## Cs3KPb2O6 (Pm)
HSE03 results
remark: doubtful: it includes the strain energy of another functional's geometry
ΔH_mix relative to Cs₂PbO₃ (Cmcm) and K₂PbO₃ (Cmcm): 4.176 meV/atom